Calculated properties

Ac2CdO4 (P21/c) by r²SCAN → density 8.39 g/cc, cohesive energy Ec 5.64 eV/atom
AcAlO3 (Pm-3m) by r²SCAN → density 8.70 g/cc, decomposition energy (negative if stable) -112 meV/atom, cohesive energy Ec 6.72 eV/atom
PaZrPt4 (I4mm) by r²SCAN → density 16.30 g/cc, cohesive energy Ec 6.95 eV/atom, density of states at the Fermi energy 0.323 per eV per atom
BeCaSi2 (Cmcm) by vdW-DF-cx → density 2.62 g/cc, density of states at the Fermi energy 0.22 per eV per atom
Cl6Cs2CuSc (Fm-3m) by r2SCAN+rVV10 → density 3.80 g/cc, decomposition energy (negative if stable) 21 meV/atom, cohesive energy Ec 3.91 eV/atom
Al2BaSi2 (I4/mmm) by PBEsol → density 3.86 g/cc, density of states at the Fermi energy 0.23 per eV per atom
BNZr2 (Cmcm) by r2SCAN+rVV10 → density 6.71 g/cc, decomposition energy (negative if stable) 36 meV/atom, cohesive energy Ec 7.16 eV/atom, density of states at the Fermi energy 0.30 per eV per atom
AlB2-type B2Lu (P6/mmm) by r²SCAN → density 9.79 g/cc, decomposition energy (negative if stable) -170 meV/atom, cohesive energy Ec 6.34 eV/atom, density of states at the Fermi energy 0.26 per eV per atom [observed: density = 9.76 g/cm³ (hexagonal)]
BNi2 (Fm-3m) by r²SCAN → density 7.62 g/cc, decomposition energy (negative if stable) 38 meV/atom, cohesive energy Ec 5.42 eV/atom, density of states at the Fermi energy 0.40 per eV per atom [observed: BNi2 (CuAl2 type, I4/mcm): density = 7.9 g/cm³]
FHLi2 (Pmc21) by r²SCAN → density 1.41 g/cc, decomposition energy (negative if stable) 47 meV/atom, cohesive energy Ec 3.37 eV/atom
SrO2 (I4/mmm) by r2SCAN+rVV10 → density 4.83 g/cc, decomposition energy (negative if stable) -114 meV/atom, cohesive energy Ec 4.71 eV/atom [observed: density = 4.78 g/cm³]
CuNb10Ti (P4mm) by r²SCAN → density 8.27 g/cc, decomposition energy (negative if stable) 36 meV/atom, cohesive energy Ec 6.04 eV/atom, density of states at the Fermi energy 1.29 per eV per atom
KMnP (P4/nmm) by r2SCAN+rVV10 → density 3.11 g/cc, decomposition energy (negative if stable) -137 meV/atom, cohesive energy Ec 3.34 eV/atom
glaserite K1.5Na0.5SO4 by r²SCAN → density 2.73 g/cc, decomposition energy (negative if stable) -4 meV/atom, cohesive energy Ec 4.34 eV/atom [observed: density = 2.7 g/cm³ (glaserite (aphthitalite))]
AgBa4PPb (P4/mmm) by PBEsol → density 5.98 g/cc, density of states at the Fermi energy 0.46 per eV per atom
CsZn3PI4 (P3m1) by r2SCAN+rVV10 → density 4.70 g/cc, decomposition energy (negative if stable) 21 meV/atom, cohesive energy Ec 2.50 eV/atom
B2 CoAl (Pm-3m) by r²SCAN → density 6.28 g/cc [observed: density = 6.07 g/cm³ (pycnometric)]
RhGeAs (Pmn21) by HSE06 → density 8.34 g/cc
Cl4InTl3 (Pmmn) by r2SCAN+rVV10 → density 6.17 g/cc, decomposition energy (negative if stable) 27 meV/atom, cohesive energy Ec 3.02 eV/atom
O1-LiS2Ti by r2SCAN+rVV10 → density 3.11 g/cc, decomposition energy (negative if stable) -37 meV/atom, cohesive energy Ec 4.82 eV/atom
inverse spinel Co2NiO4 (P4122) by r2SCAN+U → density 5.90 g/cc, decomposition energy (negative if stable) 36 meV/atom [observed: Co2NiO4 (spinel, Fd-3m): density = 5.99 g/cm³ (powder, theoretical (X-ray) density)]
ClRhTe (C2/m) by r2SCAN+rVV10 → density 6.33 g/cc, decomposition energy (negative if stable) -40 meV/atom, cohesive energy Ec 3.92 eV/atom
AgLuS2 (R3m) by r2SCAN+rVV10 → density 6.49 g/cc, cohesive energy Ec 4.97 eV/atom
ordered Ta0.5Nb0.5B2 (Pmmm) by r²SCAN → density 9.57 g/cc, cohesive energy Ec 7.25 eV/atom, density of states at the Fermi energy 0.328 per eV per atom
Ba2Sr3Zn7 (P-62m) by r²SCAN → density 4.52 g/cc, decomposition energy (negative if stable) 20 meV/atom, cohesive energy Ec 1.85 eV/atom, density of states at the Fermi energy 0.69 per eV per atom
AuScSi (P-6m2) by r²SCAN → density 8.46 g/cc, decomposition energy (negative if stable) -58 meV/atom, cohesive energy Ec 4.84 eV/atom, density of states at the Fermi energy 0.12 per eV per atom
Bi2MgNi2Ti (I-42d) by r2SCAN+rVV10 → density 8.97 g/cc, decomposition energy (negative if stable) -1 meV/atom, cohesive energy Ec 3.94 eV/atom
KLaTiO4 (P4/nmm) by r²SCAN → density 4.85 g/cc, decomposition energy (negative if stable) -23 meV/atom, cohesive energy Ec 6.24 eV/atom
O3PoRa (Pm-3m) by r2SCAN+rVV10 → density 9.23 g/cc, decomposition energy (negative if stable) -47 meV/atom, cohesive energy Ec 4.52 eV/atom, density of states at the Fermi energy 0.00 per eV per atom
CaHSn (P4/nmm) by r²SCAN → density 4.37 g/cc, cohesive energy Ec 3.16 eV/atom, density of states at the Fermi energy 0.162 per eV per atom
hexagonal HgO (P3121) by r2SCAN+rVV10 → density 11.21 g/cc, decomposition energy (negative if stable) -411 meV/atom, cohesive energy Ec 2.24 eV/atom [observed: density = 11.14 g/cm³ (trigonal); HgO (Pnma): cohesive energy = 401.32 kJ/mol (enthalpy of atomisation at 298 K)]
SrNbO3F (Cmc21) by r²SCAN → density 4.89 g/cc, decomposition energy (negative if stable) 26 meV/atom, cohesive energy Ec 6.32 eV/atom